DFT results

Compound	Space group	System	Functional	Remark	Result
titanium monosulfide	P$\bar{6}$m2, #187	(11$\bar{2}$0) facet, slab thickness = 6.4 Å	DFT-PBE	-	density of states within about 0.2 eV of the Fermi level 0.882 states/eV per atom
GeSiW	Cmcm, #63	(010) facet, slab thickness = 16.1 Å	DFT-PBEsol	-	density of states within about 0.2 eV of the Fermi level 0.507 states/eV per atom
Nb2WMo	Cmm2	(010) surface, 9.2 Å film	DFT-PBE	-	density of states within about 0.2 eV of the Fermi level 0.914 states/eV per atom
CuO$_{2}$Pb	P4mm, #99	two-dimensional (2D) nanosheet, 4-layer	DFT (LDA)	-	density of states within about 0.2 eV of the Fermi level 0.274 states/eV per atom
alpha-titanium(III) oxide	-	-	DFT-PBE	doubtful	density of states within about 0.2 eV of the Fermi level 0.394 states/eV per atom
RhAl3	P4/mmm	(110) surface, 6.0 Å film	DFT (LDA)	-	density of states within about 0.2 eV of the Fermi level 0.630 states/eV per atom
zirconium nitride	-	(10$\bar{1}$0)-oriented slab, roughly 8 Å in thickness, outermost Zr sites occupied by Ti	DFT-PBE	-	density of states within about 0.2 eV of the Fermi level 0.359 states/eV per atom
GeIrNiSi	Pmn2$_{1}$, #31	(100) facet, slab thickness = 3.5 Å	DFT-PBE	-	density of states within about 0.2 eV of the Fermi level 0.556 states/eV per atom
silver	C2/m, #12	(100) facet, slab thickness = 10.3 Å	DFT-PBEsol	-	density of states within about 0.2 eV of the Fermi level 0.279 states/eV per atom
Al$_{2}$Ba$_{3}$Si$_{2}$	Immm, #71	(010) facet, slab thickness = 5.1 Å	DFT-PBE	-	density of states within about 0.2 eV of the Fermi level 1.009 states/eV per atom
PtY$_{2}$Zn	P4/mmm, #123	-	DFT-PBE	-	density of states within about 0.2 eV of the Fermi level 0.598 states/eV per atom; mean Fermi velocity 4.557 10⁵ m/s
ordered Zr$_{0.25}$Ti$_{1.75}$N	Amm2, #38	(010) facet, slab thickness = 10.5 Å	revPBE	-	density of states within about 0.2 eV of the Fermi level 0.826 states/eV per atom
C54 titanium digermanide	Fddd, #70	-	optB88-vdW	-	density of states within about 0.2 eV of the Fermi level 0.356 states/eV per atom
fluorite-type Al$_{2}$Cu	-	(111) facet, slab thickness = 6.6 Å	DFT (LDA)	-	density of states within about 0.2 eV of the Fermi level 0.541 states/eV per atom
TiNbRu2	Fm-3m	(110) surface, 6.6 Å film	DFT-PBE	doubtful	density of states within about 0.2 eV of the Fermi level 0.775 states/eV per atom
HfTaTe4	P2/m	sheet, 2 layers	r2SCAN+rVV10	-	density of states within about 0.2 eV of the Fermi level 0.492 states/eV per atom
Ru$_{2}$Si	Pnma, #62	(001) facet, slab thickness = 7.4 Å	optB86b-vdW	-	density of states within about 0.2 eV of the Fermi level 0.973 states/eV per atom
Si$_{4}$TaTi	P2/c, #13	(010) facet, slab thickness = 8.6 Å	DFT-r2SCAN	-	density of states within about 0.2 eV of the Fermi level 0.576 states/eV per atom
titanium monosilicide	Cmmm, #65	(010) facet, slab thickness = 12.4 Å	LDA (VWN)	-	density of states within about 0.2 eV of the Fermi level 0.682 states/eV per atom
copper	-	(001)-oriented slab, thickness t ≈ 11 Å	DFT-PBEsol	doubtful	density of states within about 0.2 eV of the Fermi level 0.292 states/eV per atom
Al$_{2}$Mg	P$\bar{3}$m1, #164	(0001) facet, slab thickness = 21.5 Å	rSCAN	-	density of states within about 0.2 eV of the Fermi level 0.412 states/eV per atom
1T-niobium disulfide	-	two-dimensional (2D) nanosheet, 3-layer	PBE+D3(BJ)	-	density of states within about 0.2 eV of the Fermi level 0.570 states/eV per atom
Pd2Au3Ag	C2/m	(100) surface, 4.6 Å film	DFT-PBEsol	-	density of states within about 0.2 eV of the Fermi level 0.636 states/eV per atom
HfSSe$_{3}$Ta	Cm, #8	-	r2SCAN+D3(BJ)	-	density of states within about 0.2 eV of the Fermi level 0.324 states/eV per atom
Ta3Mo3N4	P4mm	(110) surface, 4.3 Å film	DFT-PBEsol	-	density of states within about 0.2 eV of the Fermi level 0.876 states/eV per atom
PdAuSn8	C222	(010) surface, 11.8 Å film	DFT-PBE	doubtful	density of states within about 0.2 eV of the Fermi level 0.469 states/eV per atom
TaSnSe4	P2/m	-	DFT (LDA)	-	density of states within about 0.2 eV of the Fermi level 0.451 states/eV per atom
RuFe2	Fmmm	-	DFT-PBE	-	density of states within about 0.2 eV of the Fermi level 1.100 states/eV per atom; mean Fermi velocity 3.379 10⁵ m/s; spin polarisation near the Fermi level 17.75 %; largest spin moment on one atom 2.562 μB
W3MoSi8	Cmmm	(010) surface, 11.7 Å film	DFT-PBEsol	-	density of states within about 0.2 eV of the Fermi level 0.454 states/eV per atom
NbW	P21/m	(001) surface, 21.2 Å film	DFT-PBEsol	-	density of states within about 0.2 eV of the Fermi level 0.759 states/eV per atom
CSiTi$_{2}$	P2$_{1}$/m, #11	(100) facet, slab thickness = 9.3 Å	AM05	-	density of states within about 0.2 eV of the Fermi level 0.756 states/eV per atom
ordered Zr$_{1.5}$Ti$_{0.5}$N	Amm2, #38	(010) facet, slab thickness = 3.8 Å	DFT-PBE	-	density of states within about 0.2 eV of the Fermi level 0.912 states/eV per atom